DFT results

Cu1 Ga1 Hg2 Te4 (space group I$\bar{4}$2m), temperature: 300 / r²SCAN+rVV10 / share of the heat-carrying phonons' scattering that is by four-phonon collisions in r2SCAN with dispersion forces at 300 K: 30 % / free path beyond which half of the heat is carried at 300 K by the Boltzmann equation in r2SCAN: 12.7 nm